Calculated properties

We ran r2SCAN + a Boltzmann size-effect model on YCoGe2 [Cmcm] ((100) top surface, current in that plane and perpendicular to [001], single crystal with fully diffuse surfaces) (remark: not checked against measurements; its bulk resistivity comes from a calculation that missed its lab check) and found that its resistivity of a 5 nm wide square wire at 295 K is 164 micro-ohm cm, its resistivity of a 10 nm wide square wire at 295 K is 108 micro-ohm cm and its resistivity of a 20 nm wide square wire at 295 K is 80.7 micro-ohm cm.